Simulation summary

1. double perovskite Tl2NiMnO6, start: HSE06: G₀W₀@HSE06 band gap by G0W0 from HSE06 1.59 eV, least direct gap within one spin by G0W0 from HSE06 1.81 eV, splitting of the conduction edge between the spins by G0W0 from HSE06 0.06 eV, splitting of the valence edge between the spins by G0W0 from HSE06 0.26 eV